crystal, space group, method, result
Hf4ZrSe10, No. 164, PET-OMat-S+D3(BJ) (machine-learned potential), elastic constant C44 17.31 GPa; Poisson's ratio (Hill average) 0.210
NaLiGeTeO6, No. 146, DFT-PBEsol, elastic constant C44 16.19 GPa; highest zone-centre vibration of the computed cell 693.3 cm⁻¹; energy of mixing from Na2GeTeO6 and Li2GeTeO6 in the R3 structure 10.37 meV/atom; Poisson's ratio (Hill average) 0.227; longitudinal speed of sound in a polycrystal 4.608 km/s; transverse speed of sound in a polycrystal 2.738 km/s